r2SCAN+SOC gives NiRh3Pt4 (C2/m) a m_orb(Ni) for M ∥ [1 0 −0.19] of 0.055 μ_B and a m_orb(Ni) for M ∥ [0.04 0 1] of 0.023 μ_B. r2SCAN+SOC gives K₂NaFeF₆ (Fm-3m) a Fe orbital magnetic moment (spin quantization axis along c) of 0.011 μ_B and a m_orb(Fe) for M ∥ a of 0.011 μ_B. r2SCAN+SOC gives ScFe₄P₂ (P4₂/mnm) a Sc orbital magnetic moment (spin quantization axis along c) of -0.018 μ_B, a Fe orbital magnetic moment (spin quantization axis along c) of 0.064 μ_B, a m_orb(Sc) for M ∥ a of -0.014 μ_B and a m_orb(Fe) for M ∥ a of 0.059 μ_B. r2SCAN+SOC predicts that Mn₂Pd₅Au₅ (C2/m) has a m_orb(Mn) for M ∥ [1 0 0.13] of 0.007 μ_B and a m_orb(Mn) for M ∥ b of 0.014 μ_B. r2SCAN+SOC gives Mg₄TiIn₅ (P4/mmm) a m_orb(Ti) for M ∥ b of -0.040 μ_B and a Ti orbital magnetic moment (spin quantization axis along c) of -0.022 μ_B. r2SCAN+SOC predicts that ZrCoRhGa (F-43m) has a Rh orbital magnetic moment (spin quantization axis along c) of 0.015 μ_B. r2SCAN+SOC gives HfMn₂Ga₄ (I4/mmm) a Mn orbital magnetic moment (spin quantization axis along c) of 0.031 μ_B, a Ga orbital magnetic moment (spin quantization axis along c) of -0.001 μ_B, an orbital magnetic moment of manganese with spins along [1 −1 0] of 0.025 μ_B and an orbital magnetic moment of gallium with spins along [1 −1 0] of -0.004 μ_B. r2SCAN+SOC gives Y₂Fe₁₇C₃ (R-3m) an Y orbital magnetic moment (spin quantization axis along c) of -0.007 μ_B, a C orbital magnetic moment (spin quantization axis along c) of -0.003 μ_B, a m_orb(Y) for M ∥ a of -0.007 μ_B and a m_orb(C) for M ∥ a of -0.005 μ_B. r2SCAN+SOC gives LaNi₄Ag (P-6m2) a La orbital magnetic moment (spin quantization axis along c) of -0.006 μ_B and a m_orb(La) for M ∥ a of -0.006 μ_B. r2SCAN+SOC predicts that TiMn3Ir2Al2 (P-4m2) has an Ir orbital magnetic moment (spin quantization axis along c) of 0.028 μ_B. r2SCAN+SOC predicts that YHfCo₂Zn (Imm2) has a Hf orbital magnetic moment (spin quantization axis along c) of -0.005 μ_B. r2SCAN+SOC predicts that ordered Mn₃Ga₀.₅Al₀.₅ (P4/mmm) has a Ga orbital magnetic moment (spin quantization axis along c) of 0.000 μ_B and a m_orb(Ga) for M ∥ a of -0.002 μ_B. r2SCAN+SOC gives Cr₂NiRh₉ (P4/mmm) a Cr orbital magnetic moment (spin quantization axis along c) of 0.010 μ_B. r2SCAN+SOC gives La₂₁Mn₈C₁₂Bi₇ (Fm-3m) an orbital magnetic moment of manganese with spins along [1 −1 −1] of 0.003 μ_B and an orbital magnetic moment of manganese with spins along [110] of -0.004 μ_B. r2SCAN+SOC predicts that Fe₄Rh₂Pd₂Pt (C2/m) has a m_orb(Rh) for M ∥ [0.51 0 1] of 0.066 μ_B, a m_orb(Pd) for M ∥ [0.51 0 1] of 0.025 μ_B, a m_orb(Pt) for M ∥ [0.51 0 1] of 0.101 μ_B, a m_orb(Rh) for M ∥ b of 0.062 μ_B, a m_orb(Pd) for M ∥ b of 0.026 μ_B and a m_orb(Pt) for M ∥ b of 0.100 μ_B. r2SCAN+SOC gives Rb3MnIn3Br8 (R-3m) a Mn orbital magnetic moment (spin quantization axis along c) of 0.013 μ_B and a m_orb(Mn) for M ∥ a of 0.012 μ_B. r2SCAN+SOC gives RhPd3Pt2 (P4/mmm) a Rh orbital magnetic moment (spin quantization axis along c) of 0.107 μ_B, a Pt orbital magnetic moment (spin quantization axis along c) of 0.079 μ_B, an orbital magnetic moment of rhodium with spins along [110] of 0.104 μ_B and an orbital magnetic moment of platinum with spins along [110] of 0.113 μ_B. r2SCAN+SOC predicts that Y₂VZnN (P4/mmm) has an Y orbital magnetic moment (spin quantization axis along c) of -0.001 μ_B and a m_orb(Y) for M ∥ a of -0.003 μ_B. r2SCAN+SOC predicts that MgCoIrGa (F-43m) has an orbital magnetic moment of cobalt with spins along [1 −1 1] of 0.027 μ_B, an orbital magnetic moment of iridium with spins along [1 −1 1] of 0.016 μ_B, an orbital magnetic moment of cobalt with spins along [110] of 0.023 μ_B and an orbital magnetic moment of iridium with spins along [110] of -0.002 μ_B. r2SCAN+SOC predicts that Hf₂TaMn₃ (P6₃/mmc) has a Hf orbital magnetic moment (spin quantization axis along c) of -0.008 μ_B, a Mn orbital magnetic moment (spin quantization axis along c) of -0.014 μ_B and an orbital magnetic moment of hafnium with spins along [120] of -0.012 μ_B. r2SCAN+SOC predicts that La₂Mn₃IrSi₄ (P-4m2) has an Ir orbital magnetic moment (spin quantization axis along c) of -0.032 μ_B and a m_orb(Ir) for M ∥ a of -0.003 μ_B. r2SCAN+SOC gives Y₂CoRhB₂N₂ (P-4m2) a Co orbital magnetic moment (spin quantization axis along c) of 0.010 μ_B. r2SCAN+SOC gives NiPd4Au3 (I4/mmm) a m_orb(Ni) for M ∥ [0 1 0.14] of 0.080 μ_B, a m_orb(Pd) for M ∥ [0 1 0.14] of 0.010 μ_B and a m_orb(Ni) for M ∥ a of 0.078 μ_B. r2SCAN+SOC gives CrMnAs (P4/nmm) a m_orb(Cr) for M ∥ a of -0.010 μ_B, a m_orb(Mn) for M ∥ a of 0.015 μ_B, a Cr orbital magnetic moment (spin quantization axis along c) of -0.006 μ_B and a Mn orbital magnetic moment (spin quantization axis along c) of 0.015 μ_B.